Formula & Symmetry & System & Theory & Remark & Result \\
\hline
Pd7GaAs2 & I4/mmm & (100) surface, 7.9 Å film & HSE06 & - & computed VBM–CBM gap 0.00 eV \\
rhombohedral F$_6$NaRu & R$\bar{3}$, rhombohedral & Rh-for-Ru substitution, 1 out of 4 & r2SCAN & doubtful: it relaxed to a cell whose proportions differ from the given one's by over 8% & ΔE$_{sub}$ 2.67 eV \\
Fe$_{2}$NiTe$_{2}$ & Ibam & isolated sheet, 2 layers thick & rVV10 & - & mean density of states in a window of roughly ±0.2 eV centred on E$_{F}$ 0.878 states/eV per atom; spin polarisation near the Fermi level -38.34 %; maximum spin magnetic moment on a single atom 2.388 μ_B \\
Au2In3 & - & (0001) film, about 13 Å thick, with Sn for the outermost In & HSE06 & - & mean density of states in a window of roughly ±0.2 eV centred on E$_{F}$ 0.389 states/eV per atom \\
Ba$_{2}$CaMnO$_{6}$ & Fm-3m & point defect Fe$_{\mathrm{Mn}}$, 1 of 4 replaced & PBEsol & - & mean density of states in a window of roughly ±0.4 eV centred on E$_{F}$ 0.651 states/eV per atom; spin polarisation near the Fermi level 37.12 %; total spin magnetic moment of the cell 5.663 μ_B; maximum spin magnetic moment on a single atom 2.243 μ_B \\
HfSbSe$_{4}$ & C2/m & isolated sheet, 2 layers thick & rVV10 & - & mean density of states in a window of roughly ±0.2 eV centred on E$_{F}$ 0.435 states/eV per atom \\
RuIr8 & - & (110) film, about 12 Å thick ({100} on the underlying cubic axes), with Au for the outermost Ir & HSE06 & - & E$_{vac}$ − E$_{F}$ 5.05 eV \\
YMnC2 & P63/mmc & (11-20) surface, 6.7 Å film & r2SCAN & doubtful: it includes the strain energy of another functional's geometry & specific surface energy 1.84 J/m² \\
W$_{2}$Mo$_{2}$S$_{5}$Te$_{3}$ & Pm & - & r²SCAN0 & - & computed widest band gap in the vicinity of the Fermi level 1.793 eV; computed E$_{LUMO}$ − E$_{HOMO}$ 1.793 eV \\
ordered Hf$_{0.5}$Ti$_{0.5}$N (10-10) surface & P-3m1 & 3.6 Å thin film & LDA & - & mean density of states in a window of roughly ±0.2 eV centred on E$_{F}$ 0.513 states/eV per atom \\
AuAsTe & C2/m & - & WC & - & computed VBM–CBM gap 0.00 eV \\
Cs$_{4}$KLiFe$_{2}$F$_{12}$ & R-3m & point defect Pb$_{\mathrm{Fe}}$, 1 of 4 replaced & r²SCAN+rVV10 & - & computed widest band gap in the vicinity of the Fermi level 1.291 eV; computed E$_{LUMO}$ − E$_{HOMO}$ 0.514 eV \\
L12 CoPt$_{3}$ (111) surface & - & 11.1 Å thin film & SCAN+rVV10 & doubtful: it includes the strain energy of another functional's geometry & specific surface energy 1.50 J/m² \\
CrRh$_{2}$Sb & I4/mmm & point defect Cu$_{\mathrm{Cr}}$, 1 of 8 replaced & MACE-MPA-0 (machine-learned potential) & - & ΔE$_{sub}$ -0.26 eV \\
YCuSTe (100) surface & P2$_{1}$/c & 12.4 Å thin film & r2SCAN & - & specific surface energy 0.77 J/m² \\
Ti$_{4}$SnTe$_{8}$ & F-43m & - & r2SCAN & - & mean density of states in a window of roughly ±0.4 eV centred on E$_{F}$ 0.546 states/eV per atom; spin polarisation near the Fermi level 79.70 %; maximum spin magnetic moment on a single atom 0.866 μ_B \\
HfTa2TiSi2 & Pmc21 & - & r²SCAN+SOC & - & average volume per atom 16.4 Å^3/atom \\
NaLi$_{2}$InF$_{6}$ & R3 & point defect V$_{\mathrm{Li}}^{0}$ (site 2 of 2), vs. pure elements, 40 atoms/cell & vdW-DF2 & doubtful: it includes the strain energy of another functional's geometry & ΔE$_{f}$ 7.39 eV \\
SrV3O7 & Pmmn & Fe substituting for V (10-fold site), 16.7% Fe & r2SCAN & - & computed E$_{LUMO}$ − E$_{HOMO}$ 0.183 eV \\
Nb$_{2}$Mo$_{2}$O$_{9}$N & P1 & two dopants in close proximity & MS-B86bl & doubtful: it includes the strain energy of another functional's geometry & pair interaction energy (negative = attractive) -0.783 eV \\
ordered ZnS$_{0.8}$Te$_{0.2}$ (100) surface & I-4 & 4.3 Å thin film & r2SCAN & - & specific surface energy 0.76 J/m² \\
MnGa$_{4}$ & R-3m & point defect Cu$_{\mathrm{Ga}}$, 1 of 24 replaced & PBEsol & - & mean density of states in a window of roughly ±0.4 eV centred on E$_{F}$ 0.362 states/eV per atom; total spin magnetic moment of the cell 0.000 μ_B; maximum spin magnetic moment on a single atom 0.853 μ_B \\
CdSnPSb & P1 & point defect Pb$_{\mathrm{Sn}}$, 1 of 10 replaced & r²SCAN+SOC & doubtful: it includes the strain energy of another functional's geometry & ΔE$_{sub}$ 0.56 eV \\
Rh$_{2}$ZnSn$_{4}$ (10-11) surface & R-3m & 3.7 Å thin film & r2SCAN & - & mean density of states in a window of roughly ±0.2 eV centred on E$_{F}$ 0.629 states/eV per atom \\